With HSE06 hybrid DFT, we obtain for interstitial H at the NiGe(010)/Ge(001) interface (1.55×10¹⁴ cm⁻²) (remark: another sort of site lies lower; an idealized interface; the same calculation in r2SCAN failed its lab check) a segregation energy from bulk Ge of -1.39 eV, a segregation energy from bulk NiGe of -0.46 eV and a partition energy ΔE_part (NiGe − Ge) of -0.94 eV.
With r2SCAN meta-GGA, we obtain for a substitutional C impurity (Ge or Si site) at the Ge-on-Si(001) interface (1.69×10¹⁴ cm⁻²) a segregation energy from bulk Si of -0.03 eV, a segregation energy from bulk Ge of -0.41 eV, a transfer energy from bulk Si to bulk Ge of 0.38 eV and an impurity-induced band-offset change (Ge minus Si) of -0.02 eV.
Calculations on Ge in place of Al, Ga or In at the interface of In0.5Al0.5As on In0.5Ga0.5As(001) (1.44×10¹⁴ per cm²) with HSE06 hybrid DFT yield a segregation energy from bulk In0.5Ga0.5As of 0.01 eV, a segregation energy from bulk In0.5Al0.5As of -0.08 eV and a partitioning energy (bulk In0.5Al0.5As minus bulk In0.5Ga0.5As) of 0.08 eV.
Calculations on interstitial O at the PtSi(110)/Si(111) interface (1.3×10¹⁴ cm⁻²) with r2SCAN meta-GGA (remark: another sort of site lies lower; a lone dopant may differ; an idealized interface; this method failed its lab check) yield a segregation energy from bulk Si of -1.06 eV, a segregation energy from bulk PtSi of -2.97 eV, a partition energy ΔE_part (PtSi − Si) of 1.91 eV and a ΔφBn, doped minus clean interface of -0.06 eV.
With r2SCAN meta-GGA, we obtain for Ga substituting for Si at the interface between CaF2 and the Si(111) substrate (1.95×10¹⁴ cm⁻²) (remark: a nearly equal site gives another shift; an idealized interface; this method failed its lab check) a segregation energy from bulk Si of -0.06 eV.
Calculations on substitutional Ga on the Ge/Si site at the PtSi(110)/Si0.5Ge0.5(111) interface (1.25×10¹⁴ cm⁻²) with HSE06 hybrid DFT (remark: an idealized interface; the same calculation in r2SCAN failed its lab check) yield a segregation energy from bulk Si0.5Ge0.5 of -1.04 eV, a segregation energy from bulk PtSi of 0.07 eV and a partitioning energy (bulk PtSi minus bulk Si0.5Ge0.5) of -1.11 eV.
With r2SCAN meta-GGA, we obtain for interfacial Zr_Ti in TiSi(111)/Si(001) (1.12×10¹⁴ cm⁻²) (remark: an idealized interface; this method failed its lab check) a segregation energy from bulk TiSi of -0.42 eV and a ΔφBn, doped minus clean interface of -0.01 eV.
Calculations on W substituting for Ti at the TiN(001)/Si(001) interface (1.35×10¹⁴ cm⁻²) with HSE06 hybrid DFT (remark: the contact is strongly strained; this method puts another site lower; an idealized interface; the same calculation in r2SCAN failed its lab check) yield a segregation energy from bulk TiN of -0.86 eV.
Calculations on zinc substituted for germanium or silicon at the interface of Si0.5Ge0.5 grown on Si(110) (1.19×10¹⁴ cm⁻²) with HSE06 hybrid DFT (remark: the alloy is an ordered stand-in) yield a segregation energy from bulk Si of -0.53 eV, a segregation energy from bulk Si0.5Ge0.5 of 0.05 eV and a partition energy ΔE_part (Si0.5Ge0.5 − Si) of -0.57 eV.
With HSE06 hybrid DFT, we obtain for interfacial La_Ni in NiSi(100)/Si(111) (1.3×10¹⁴ cm⁻²) (remark: another sort of site lies lower; the contact is strongly strained; an idealized interface; the same calculation in r2SCAN failed its lab check) a segregation energy from bulk NiSi of -2.43 eV.
With r2SCAN meta-GGA, we obtain for substitutional Se on the Si site at the Sc3Si5(11-20)/Si(001) interface (1.12×10¹⁴ cm⁻²) (remark: an idealized interface; this method failed its lab check) a segregation energy from bulk Si of -2.90 eV, a segregation energy from bulk Sc3Si5 of -0.58 eV, a partition energy ΔE_part (Sc3Si5 − Si) of -2.32 eV and a ΔφBn, doped minus clean interface of 0.03 eV.
Calculations on interstitial O at the WSi2(110)/Si(111) interface (1.95×10¹⁴ cm⁻²) with r2SCAN meta-GGA (remark: another sort of site lies lower; the contact is strongly strained; an idealized interface; this method failed its lab check) yield a segregation energy from bulk Si of -0.69 eV, a segregation energy from bulk WSi2 of -5.17 eV and a partition energy ΔE_part (WSi2 − Si) of 4.48 eV.